harmonic transition-state theory on rev-vdW-DF2 predicts that SiH2OC(CH3)(CHC(CH3)(O))* → acac* + SiH2* on Ru(10-11) (acac: acetylacetonate) (remark: this method missed its lab check on barriers; the barrier may be too low, as DFT didn't follow the whole path; a reactant or product has no intact minimum) has a log10 of the backward rate constant in s⁻¹ (300 °C, per site at unit coverages) of 6.3.
RPBE//rev-vdW-DF2 predicts that CH3C(CH)CH3 adsorbed on the Si-terminated TaSi2(10-12) surface (remark: the same calculation in rev-vdW-DF2 missed its lab check) has a formation energy (against CH4(g) and H2(g)) of 3.86 eV.
HSE06 gives Sn on Si's site next to interstitial Si in diamond cubic Si (space group Fd-3m) (charge +1, spin 1/2, about Cs symmetry, nucleus: Si with 3 Si at 2.33 to 2.34 Å and 1 Sn at 2.53 Å, 4.7 Å from the atom with the most spin) (remark: this charge is never the stable one; the isotropic part lacks core polarization) a principal ²⁹Si hyperfine value (smallest in size) of -31.3 MHz, a principal ²⁹Si hyperfine value (middle in size) of -31.3 MHz and a principal ²⁹Si hyperfine value (largest in size) of -36.8 MHz.
r2SCAN predicts that the Σ13 (320)[001] symmetric tilt grain boundary in rutile SnO2 (remark: from thin grains and few k-points, so it can be tenths of an eV off; may depend on the cell's size) has a calculated band gap of 1.59 eV.